DFT results

r²SCAN predicts that the (100) NiPdCo2 surface [I-4m2, #119] (7.3 Å thick) has a calculated band-gap energy of 0.00 eV. HSE06 predicts that the (100) Pt2IrMo3 surface [P2/m, #10] (9.7 Å thick) (remark: doubtful: it includes the strain energy of another functional's geometry) has a surface energy of 2.73 J/m^2. LDA predicts that a neutral missing titanium atom in AlTiN [I-4m2, #119] (30 atoms per supercell, pure elements as reference) (remark: doubtful: it includes the strain energy of another functional's geometry) has a formation enthalpy of 2.52 eV. PBEsol predicts that a substitutional cobalt impurity at the silver site in InAgSe2 [R-3m, #166] (1 in every 7 substituted) has a N(E) within ~0.4 eV of EF of 0.291 states/eV per atom. r²SCAN gives an isolated sheet of MnCaCl6 [C2, #5] (layer count 2) an average electron effective mass of 5.33 m0. r²SCAN gives the (001) CrLiGe2O6 surface [C2/c, #15] (5.1 Å thick) a total magnetic moment per atom of 0.30 Bohr magnetons per atom. HSE06 gives the (110) InFrO2 surface [I-42d, #122] (20.2 Å thick) a calculated band-gap energy of 2.78 eV. LAK gives B2 AlRu a N(E) within ~0.4 eV of EF of 0.725 states/eV per atom. r²SCAN gives a (110) film of MgNi2Ga (about 8 Å thick) (remark: doubtful) a N(E) within ~0.2 eV of EF of 0.460 states/eV per atom. r²SCAN+SOC gives the (11-20) PdMg3 surface [P6_3/mmc, #194] (6.9 Å thick) (remark: doubtful: it includes the strain energy of another functional's geometry) a surface energy of 0.94 J/m^2. M06-SX gives a substitutional lithium impurity at the hafnium site in δ-HfN (dopant: Li, 6.25%) a N(E) within ~0.4 eV of EF of 0.222 states/eV per atom. HISS+SOC predicts that the (100) IrZrSi surface [Pnma, #62] (9.8 Å thick) has a N(E) within ~0.2 eV of EF of 0.278 states/eV per atom. r²SCAN+SOC gives the (100) surface of In2BSb3 [I-4m2] (8.5 Å film) a N(E) within ~0.2 eV of EF of 0.144 states/eV per atom. r²SCAN+D3(BJ)-ATM+SOC predicts that a substitutional ruthenium impurity at the tin site in A15 SnTa3 (1 in every 8 substituted) has a ΔE_sub of -0.28 eV. HSEsol gives PbRuLaSi [P2_1/m, #11] a calculated band-gap energy of 0.00 eV. r²SCAN predicts that GaCu2AgS4 [Pmn2_1, #31] has a lattice parameter a of 7.609 Å, a lattice constant b of 6.407 Å and a cell parameter along the c axis of 6.319 Å. PET-OMat-S (machine-learned potential) gives a substitutional molybdenum impurity at the aluminum site in AlB2 [P6/mmm, #191] (1 in every 24 substituted) a ΔE_sub of -1.31 eV. r²SCAN+SOC predicts that the (110) surface of BaSr2Zn [P4mm] (8.5 Å film) (remark: doubtful) has a N(E) within ~0.2 eV of EF of 1.324 states/eV per atom. PBEsol gives a substitutional zirconium impurity at the strontium site in SrSb2 [P2_1/m, #11] (1 in every 8 substituted) a lattice parameter a of 4.739 Å, a lattice constant b of 4.292 Å, a cell parameter along the c axis of 8.948 Å, a ⟨d⟩ from the doped site to its 10 NNs of 3.229 Å and an atomic volume change ΔΩ/Ω0 of -3.691 %. r²SCAN predicts that a neutral O vacancy (next to 2 Fe) in TaFe2Pb3O9 [P-3m1] (30-atom cell) has a N(E) within ~0.4 eV of EF of 0.058 states/eV per atom, a spin polarization near the Fermi level of -38.03 %, a total spin magnetic moment of the cell of 20 μB and a maximum spin magnetic moment on a single atom of 4.055 μB. r²SCAN+rVV10 gives the (110) Pd2Nb surface [I4/mmm, #139] (4.7 Å thick) a surface energy of 2.11 J/m^2. HSE06 predicts that a neutral missing rhodium atom (next to 8 Rh and 4 Ru) in Pd2Rh5Ru [I4/mmm, #139] (32 atoms per supercell, pure elements as reference) (remark: doubtful: it includes the strain energy of another functional's geometry) has a formation enthalpy of 2.49 eV. PET-MAD-S 1.6 (machine-learned potential) predicts that Zn2Cd2KAs3 [R-3m, #166] has a Voigt–Reuss–Hill shear modulus of 22.47 GPa, an aggregate Young's modulus Y (VRH) of 57.43 GPa, an elastic constant C11 of 95.19 GPa, an elastic constant C12 of 32.21 GPa, an elastic constant C13 of 20.32 GPa and an elastic constant C33 of 62.95 GPa. HSE06 predicts that the (001) La3PSe2 surface [Immm, #71] (6.4 Å thick) has a N(E) within ~0.2 eV of EF of 0.291 states/eV per atom.